## triclinic CN5Ti6 (P-1), neutral point defect Va_Ti (next to 6 N), 24-atom cell, from the pure elements
GGA-PBEsol results
E_form: 4.2 eV

## monoclinic Al2As4BGa (Cm), neutral point defect Va_Al (site 2 of 2), 32-atom cell, from the pure elements
DFT-LDA results
remark: doubtful: it includes the strain energy of another functional's geometry
E_form: 2.9 eV